DFT results

DFT (LDA) predicts that Pt5GaP (P4/mmm) (-1.5% uniaxial strain along [110]) has an electronic DOS in a window of about ±0.2 eV centered on the Fermi energy of 0.178 states/eV per atom.
r2SCAN+rVV10 gives SnSSe (P6_3mc) a calculated smallest direct gap of 1.360 eV.
DFT-HSE06 predicts that LaIrGe (P-6m2) has a formation energy per atom of -0.87 eV atom⁻¹.
DFT-r2SCAN gives Ga5N2PAs2 (Cm) an average first-shell bond length around the Ga site of 2.154 Å.